When a substitutional vanadium impurity at the Al site in aluminum nitride (AlN) (charge -1, spin 3/2, about C1 symmetry, nucleus: Al with 4 N at 1.84 to 1.90 Å, 3.13 Å from the atom with the most spin) is calculated with hybrid DFT (HSE06) (remark: the isotropic part lacks core polarization), the principal ²⁷Al hyperfine value (smallest in size) is 6.09 MHz, the principal ²⁷Al hyperfine value (middle in size) is 6.22 MHz and the principal ²⁷Al hyperfine value (largest in size) is 8.19 MHz. When a defect pair of a substitutional Si impurity at the Al site and a substitutional Mg impurity at the Al site in theta-alumina (charge -1, spin 1/2, on the Al site with 4 O at a mean 1.77 Å and the Al site with 6 O at a mean 1.93 Å, about C1 symmetry, nucleus: Al with 6 O at 1.82 to 2.05 Å, 3.31 Å from the atom with the most spin) is calculated with hybrid DFT (HSE06) (remark: this charge is never the stable one; the isotropic part lacks core polarization), the principal ²⁷Al hyperfine value (smallest in size) is 70.4 MHz, the principal ²⁷Al hyperfine value (middle in size) is 70.4 MHz and the principal ²⁷Al hyperfine value (largest in size) is 81.3 MHz.